Computed values

compound  space group  system  theory  remark  result
In$_{2}$AlGa$_{2}$As$_{4}$Bi  C222$_{1}$, orthorhombic  -  PET-OMat-S (machine-learned potential)  -  volume per atom 27.9 Å^3/atom
ZnTaVO$_{6}$  Cm, monoclinic  -  PBEsol  -  E$_{form}$ -2.29 eV atom⁻¹
RbMgRhCl$_{6}$  P312, trigonal  (11-20) slab, 6.2 Å thick film  r²SCAN  -  E$_{surf}$ 0.34 J/m2
Ti$_{4}$CoCu$_{3}$  I4mm, tetragonal  -  AM05  -  density of states within about 0.4 eV of the Fermi energy 0.954 states/eV per atom
HfZr3Nb  -  (010) film, about 14 Å thick (on the ordered crystal's own axes), with Ti for the outermost Zr  PBEsol  -  workfunction 3.93 eV
Al$_{2}$PAs  P1, triclinic  v$_{\mathrm{P}}$[0] center (site 3 of 4), 32-atom simulation cell  HSE06  doubtful  total magnetic moment per cell 0.250 μB; maximum local spin moment 0.046 μB
Ir$_{8}$Rh  I4/mmm, tetragonal  (100) slab, 8.1 Å thick film  r²SCAN  -  average distance from each atom to its closest neighbor 2.596 angstrom; slab thickness between the outermost nuclei 6.522 angstrom; shortest interatomic distance 2.572 angstrom
GaAlPAs  P3m1  (11-20) surface, 3.9 Å film  GW (G0W0@r2SCAN)  -  calculated electronic band gap 3.65 eV